[r²SCAN+rVV10] monoclinic LaY2ScAs4 (P2/m): mean Bader basin volume (La) = 21.2 Å³, mean Bader basin volume (Y) = 15.7 Å³, mean Bader basin volume (Sc) = 12.2 Å³, mean Bader basin volume (As) = 33.3 Å³